Computed values

Ca3SbO [Pm-3m] by r2SCAN -> D_calc 3.92 g cm⁻³, decomposition energy (negative if stable) 145 meV/atom, E_coh 4.13 eV/atom, electronic density of states at the Fermi level N(EF) 0.51 per eV per atom
Bi2SbSe3 [P-3m1] by r²SCAN+rVV10 -> D_calc 7.27 g cm⁻³, decomposition energy (negative if stable) 5 meV/atom, E_coh 3.03 eV/atom, electronic density of states at the Fermi level N(EF) 0.04 per eV per atom
GaB4As5 [I-4] by r²SCAN+rVV10 -> D_calc 5.35 g cm⁻³, decomposition energy (negative if stable) 98 meV/atom, E_coh 4.44 eV/atom
HfNTe [P2/c] by r2SCAN -> D_calc 7.06 g cm⁻³, decomposition energy (negative if stable) 44 meV/atom, E_coh 5.80 eV/atom
GeSi5N8 [P-1] by r2SCAN -> D_calc 3.60 g cm⁻³, decomposition energy (negative if stable) 3 meV/atom, E_coh 5.76 eV/atom
PaCl5 [C2/c] by r²SCAN+rVV10 -> D_calc 3.78 g cm⁻³, decomposition energy (negative if stable) -189 meV/atom, E_coh 4.40 eV/atom; vs experiment: density 3.74 g/cm³ (monoclinic)
Na2Ba2(O2)3 [P2_1/c] by r2SCAN -> D_calc 4.55 g cm⁻³, decomposition energy (negative if stable) 31 meV/atom, E_coh 4.03 eV/atom
AcGe2 [P6/mmm] by r²SCAN+rVV10 -> D_calc 7.92 g cm⁻³, decomposition energy (negative if stable) 46 meV/atom, E_coh 4.68 eV/atom, electronic density of states at the Fermi level N(EF) 0.58 per eV per atom
La7YBi7IO32 [P1] by r2SCAN -> D_calc 7.46 g cm⁻³, decomposition energy (negative if stable) 44 meV/atom, E_coh 5.02 eV/atom
LaBi5O9 [Cm] by r²SCAN+rVV10 -> D_calc 8.89 g cm⁻³, decomposition energy (negative if stable) 73 meV/atom, E_coh 4.54 eV/atom
Mn7Pd9 [I4/mmm] by r2SCAN -> D_calc 9.43 g cm⁻³, decomposition energy (negative if stable) -9 meV/atom, E_coh 4.24 eV/atom, electronic density of states at the Fermi level N(EF) 0.25 per eV per atom
Ba2PdSi [P2_1/m] by r2SCAN -> D_calc 5.36 g cm⁻³, decomposition energy (negative if stable) 29 meV/atom, E_coh 3.81 eV/atom, electronic density of states at the Fermi level N(EF) 0.21 per eV per atom
La3Mg3Ni2Al [P-62m] by PBEsol -> D_calc 5.19 g cm⁻³, electronic density of states at the Fermi level N(EF) 0.61 per eV per atom
MgCuGa2 [Pnma] by r2SCAN -> D_calc 5.82 g cm⁻³, decomposition energy (negative if stable) 50 meV/atom, E_coh 2.96 eV/atom, electronic density of states at the Fermi level N(EF) 0.25 per eV per atom
ZrNbNi6 [Pmm2] by PBEsol -> D_calc 9.06 g cm⁻³, decomposition energy (negative if stable) 27 meV/atom, electronic density of states at the Fermi level N(EF) 0.60 per eV per atom
BaMgTe2 [I-42d] by r²SCAN+rVV10 -> D_calc 4.73 g cm⁻³, decomposition energy (negative if stable) 114 meV/atom, E_coh 3.72 eV/atom
Sr7Ag2O12 [R32] by r2SCAN -> D_calc 5.28 g cm⁻³, decomposition energy (negative if stable) 96 meV/atom, E_coh 4.51 eV/atom
LiMg2AlO4 [Pmc21] by r2SCAN -> D_calc 3.51 g cm⁻³, decomposition energy (negative if stable) 79 meV/atom, E_coh 5.39 eV/atom
K2Sb4O11 [R-3c] by r2SCAN -> D_calc 5.89 g cm⁻³, decomposition energy (negative if stable) 31 meV/atom, E_coh 4.17 eV/atom
CaCeAlO4 [I4mm] by r²SCAN+U -> D_calc 5.41 g cm⁻³, decomposition energy (negative if stable) 20 meV/atom
LiYTe5 [Cmcm] by r2SCAN -> D_calc 4.82 g cm⁻³, decomposition energy (negative if stable) 58 meV/atom, E_coh 3.26 eV/atom, electronic density of states at the Fermi level N(EF) 0.01 per eV per atom
AgPO3 [C2/c] by r2SCAN -> D_calc 4.75 g cm⁻³, decomposition energy (negative if stable) 10 meV/atom, E_coh 4.65 eV/atom
VWO5 [Pnma] by r2SCAN -> D_calc 5.61 g cm⁻³, decomposition energy (negative if stable) 83 meV/atom, E_coh 6.20 eV/atom
NaSb2Te4 [R-3m] by r²SCAN+rVV10 -> D_calc 5.82 g cm⁻³, decomposition energy (negative if stable) 33 meV/atom, E_coh 2.71 eV/atom, electronic density of states at the Fermi level N(EF) 0.38 per eV per atom
Cu2MoO4 [I-4] by r2SCAN -> D_calc 4.95 g cm⁻³, decomposition energy (negative if stable) 81 meV/atom, E_coh 4.87 eV/atom
Bi2Ge3Se6 [R-3m] by r²SCAN+D4 -> D_calc 6.53 g cm⁻³, decomposition energy (negative if stable) 53 meV/atom
HoErLuYO6 [Ibca] by r2SCAN -> D_calc 7.97 g cm⁻³
Cu12AsSe5 [P1] by PBEsol -> D_calc 7.14 g cm⁻³, decomposition energy (negative if stable) 36 meV/atom, electronic density of states at the Fermi level N(EF) 0.25 per eV per atom
In32P31I [P-43m] by r²SCAN+rVV10 -> D_calc 4.75 g cm⁻³, decomposition energy (negative if stable) 48 meV/atom, E_coh 3.37 eV/atom, electronic density of states at the Fermi level N(EF) 0.17 per eV per atom
MgCdZn3Se5 [R3m] by r²SCAN+rVV10 -> D_calc 4.98 g cm⁻³, decomposition energy (negative if stable) 27 meV/atom, E_coh 3.08 eV/atom
Rh4PdCu4Zn7Ge2 [P4/mmm] by r2SCAN -> D_calc 9.65 g cm⁻³, decomposition energy (negative if stable) 53 meV/atom, E_coh 3.63 eV/atom, electronic density of states at the Fermi level N(EF) 0.28 per eV per atom
La3SbTe2 [P-3m1] by r²SCAN+rVV10 -> D_calc 6.44 g cm⁻³, decomposition energy (negative if stable) 7 meV/atom, E_coh 5.18 eV/atom, electronic density of states at the Fermi level N(EF) 0.53 per eV per atom